[rev-vdW-DF2] bilayer of H-MoSTe (S-Mo-Te from the bottom) in AbA CaC stacking, stacking written from the bottom layer up, anion sites capitalized (remark: not checked against measurements; rough, as the gap is nearly or fully closed; sensitive to the choice of valence shells): total energy relative to the AbA BcB configuration = 18.89 meV per unit cell, perpendicular distance between facing atomic planes of neighbouring layers = 3.267 Å